compound	space group	system	observed	method	remark	result
BaPdO3	P63mc	-	-	DFT-LDA	-	one-third of the trace of the high-frequency dielectric tensor 5.676; directionally averaged long-wavelength refractive index 2.382
ordered MgSe0.75Te0.25	Cm	+0.5% uniaxial strain along [010]	-	PBEsol+D3(BJ)-ATM	-	one-third of the trace of the high-frequency dielectric tensor 5.027; directionally averaged long-wavelength refractive index 2.242
LiSb3O4F2	Amm2	-	-	r2SCAN+D4	-	one-third of the trace of the high-frequency dielectric tensor 3.863; directionally averaged long-wavelength refractive index 1.966
α-AlF3	R-3c	-	refractive index = 1.38 (average index)	r2SCAN+D3(BJ)-ATM	-	one-third of the trace of the high-frequency dielectric tensor 1.941; directionally averaged long-wavelength refractive index 1.393; n_e − n_o 0.001
BaSr4N2S2	C2/m	-	-	r2SCAN meta-GGA	doubtful	one-third of the trace of the high-frequency dielectric tensor 5.306; directionally averaged long-wavelength refractive index 2.304
ordered Mg0.8Zn0.2Se0.4Te0.6	R3m	-	-	DFT (PBEsol)	doubtful	one-third of the trace of the high-frequency dielectric tensor 5.999; directionally averaged long-wavelength refractive index 2.449
ordered BaCa2PSb0.5As0.5	I4mm	-	-	r2SCAN meta-GGA	-	one-third of the trace of the high-frequency dielectric tensor 5.927; directionally averaged long-wavelength refractive index 2.435; n_e − n_o -0.066
CsInS2	C2/c	-	-	r2SCAN meta-GGA	-	one-third of the trace of the high-frequency dielectric tensor 3.586; directionally averaged long-wavelength refractive index 1.894